DFT results

## ThNbAsH [P4/nmm]
r²SCAN results
net magnetic moment μ: 0.00 μB/atom

## AgORb3 [Pm-3m]
HSE06 results
net magnetic moment μ: 0.00 μB/atom

## LuPt2Sc [Cmcm]
PBE results
net magnetic moment μ: 0.00 μB/atom

## Cr2FeO6Ti [R3]
r²SCAN results
net magnetic moment μ: 0.40 μB/atom

## Cr3O8Pd [C2/m]
r²SCAN results
net magnetic moment μ: 0.17 μB/atom

## CuK2S4V [Fddd]
r²SCAN results
net magnetic moment μ: 0.00 μB/atom

## Cr2Cs2PtS4 [Fmmm]
PBE results
net magnetic moment μ: 0.00 μB/atom

## Sc2NH3 [P-3m1]
r²SCAN results
net magnetic moment μ: 0.00 μB/atom

## h-yttrium indium oxide
r²SCAN results
net magnetic moment μ: 0.00 μB/atom

## BeCaSi [I41md]
r²SCAN results
net magnetic moment μ: 0.00 μB/atom

## N3NbSr3 [Cmcm]
r²SCAN results
net magnetic moment μ: 0.00 μB/atom

## otavite (cadmium carbonate)
r²SCAN+rVV10 results
net magnetic moment μ: 0.00 μB/atom

## B4HfNb [P6/mmm]
r²SCAN results
net magnetic moment μ: 0.00 μB/atom

## CaNa2O5Ti2 [C2/m]
r²SCAN results
net magnetic moment μ: 0.00 μB/atom

## ordered BaZr0.25Ti0.75O3 [R3m]
r²SCANh results
net magnetic moment μ: 0.00 μB/atom

## NNa5O4W [Cmc21]
r²SCAN+rVV10 results
net magnetic moment μ: 0.00 μB/atom

## Br4Cl2MnNb [C2]
r²SCAN+U+rVV10 results
remark: the magnetic order is undecided
net magnetic moment μ: 0.50 μB/atom

## BCoMgO4 [Imma]
r²SCAN+U results
net magnetic moment μ: 0.00 μB/atom

## Ga2Rh5Sn [Pbam]
r²SCAN results
net magnetic moment μ: 0.00 μB/atom

## MnO13Te6 [R-3]
r²SCAN+U results
net magnetic moment μ: 0.00 μB/atom

## Cu2O4Y [I41/a]
PBE results
net magnetic moment μ: 0.00 μB/atom

## Ni3O6Sc2 [C2/m]
r²SCAN+U results
net magnetic moment μ: 0.00 μB/atom

## Cd2CeIr [Cmcm]
r²SCAN results
net magnetic moment μ: 0.00 μB/atom

## WRe2B [Cmcm]
PBE results
net magnetic moment μ: 0.00 μB/atom